| Formula | Symmetry | System | Theory | Result | observed |
|---|---|---|---|---|---|
| rhombohedral Cr2Ni2C | R-3m | - | vdW-DF2 | electronic density of states near the Fermi level (within about 0.2 eV) 1.565 states/eV per atom | - |
| orthorhombic CoNiAl3 | Imm2 | - | r2SCAN meta-GGA | electronic density of states near the Fermi level (within about 0.2 eV) 0.581 states/eV per atom | - |
| ScPt2Zn | P4/mmm | - | vdW-DF-cx | electronic density of states near the Fermi level (within about 0.2 eV) 0.278 states/eV per atom | - |
| orthorhombic MoFe2B4 | Immm | - | r2SCAN meta-GGA | electronic density of states near the Fermi level (within about 0.2 eV) 0.439 states/eV per atom; spin polarization around the Fermi energy -30.97 %; largest local magnetic moment (spin contribution) 1.399 Bohr magnetons | - |
| tetragonal HfAu2 | I4/mmm | - | r2SCAN meta-GGA | electronic density of states near the Fermi level (within about 0.2 eV) 0.487 states/eV per atom; average Fermi velocity 3.298 10⁵ m/s | - |
| orthorhombic TaV2Si6 | C222 | at 2.5 GPa | r2SCAN meta-GGA | electronic density of states near the Fermi level (within about 0.2 eV) 0.441 states/eV per atom | - |
| monoclinic Fe3Pt | P2/m | - | DFT (PBEsol) | electronic density of states near the Fermi level (within about 0.2 eV) 0.779 states/eV per atom; average Fermi velocity 3.467 10⁵ m/s; spin polarization around the Fermi energy -44.77 %; largest local magnetic moment (spin contribution) 2.697 Bohr magnetons | Fe3Pt (ordered fcc, Pm-3m): ordered moment 2.7 μB (for Fe) |
| orthorhombic HfNb2P | Cmcm | (001)-plane biaxial strain: +4.5% | DFT (PBEsol) | electronic density of states near the Fermi level (within about 0.2 eV) 0.464 states/eV per atom; energy relative to the unstrained structure 59.62 meV per atom; mean in-plane stress (negative in compression) 11.88 GPa | - |
| tetragonal Rb2VBr5 | I4mm | - | r2SCAN meta-GGA | electronic density of states near the Fermi level (within about 0.2 eV) 0.697 states/eV per atom; spin polarization around the Fermi energy 100 %; largest local magnetic moment (spin contribution) 1.967 Bohr magnetons | - |
| tetragonal Ir8Ni | I4/mmm | (110)-plane biaxial strain: -1% | r2SCAN meta-GGA | electronic density of states near the Fermi level (within about 0.2 eV) 1.055 states/eV per atom; energy relative to the unstrained structure 5.388 meV per atom; mean in-plane stress (negative in compression) -6.281 GPa | - |
| NiPd5Si3 | I-4m2 | -0.5% uniaxial strain along [100] | r2SCAN meta-GGA | electronic density of states near the Fermi level (within about 0.2 eV) 0.464 states/eV per atom; energy relative to the unstrained structure 0.238 meV per atom; uniaxial stress (tension positive) -0.839 GPa | - |
| hcp Pd | P63/mmc | - | LAK | electronic density of states near the Fermi level (within about 0.2 eV) 2.430 states/eV per atom; average Fermi velocity 2.283 10⁵ m/s | - |